BaCu2GeS4 in #23 / r²SCAN shifted to the HSE06 gap / refractive index at 589 nm (along a): 2.63 / refractive index at 589 nm (along b): 2.48 / refractive index at 589 nm (along c): 2.50
RbPaAs2O6 in R-3 / r²SCAN shifted to the HSE06 gap / refractive index at 589 nm (across c): 1.95 / refractive index at 589 nm (along c): 1.81